{"compound": "CdAlBiTe", "space_group": "No. 31", "method": "DFT (r2SCAN)", "mass per unit volume [g/cm^3]": 5.90, "decomposition energy ΔEd (compound minus competing phases) [meV/atom]": -1, "cohesive energy [eV per atom]": 2.59}
{"compound": "ScNbRu2", "space_group": "No. 225", "method": "DFT (r2SCAN)", "mass per unit volume [g/cm^3]": 8.87, "decomposition energy ΔEd (compound minus competing phases) [meV/atom]": -46, "cohesive energy [eV per atom]": 6.35, "D(EF) [per eV per atom]": 0.13}
{"compound": "CuMn2Te4", "space_group": "Fd-3m", "method": "DFT (r2SCAN)", "mass per unit volume [g/cm^3]": 6.29, "decomposition energy ΔEd (compound minus competing phases) [meV/atom]": -9, "cohesive energy [eV per atom]": 3.16, "D(EF) [per eV per atom]": 0.40}
{"compound": "hexagonal palladium silicide", "method": "DFT (r2SCAN)", "mass per unit volume [g/cm^3]": 9.45, "decomposition energy ΔEd (compound minus competing phases) [meV/atom]": -102, "cohesive energy [eV per atom]": 4.97, "D(EF) [per eV per atom]": 0.19, "lab value": "density 9.59 g/cm³"}